DFT results

Formula	System	Method	Remark	Ordinary weak-field Hall coefficient at 295 K (negative if electron-like) [×10⁻¹⁰ m³/C]
AuBe5-type ZrCu<sub>5</sub>	r2SCAN structure	r²SCAN + Boltzmann transport with a constant relaxation time	this method missed its lab check on Hall coefficients for a constant mean free path; the mean Hall coefficient's sign depends on the scattering that is assumed	-0.575